Computed values

r2SCAN run on MnPt12Zn3 (space group #123) finished: zz component of the Mn electric-field-gradient tensor in its principal axis system = -0.39 ×10²¹ V/m², Mn-site field-gradient asymmetry parameter = 0.00, magnitude of C_Q(Mn) = 3.12 MHz, maximum manganese nuclear quadrupole resonance (NQR) frequency = 0.936 MHz